First-principles data

B1WC gives Rb2Ga2SiGe (P-6m2, No. 187) (biaxially strained by +3% in the (0001) plane, cell otherwise fixed) a calculated electronic band gap of 0.50 eV.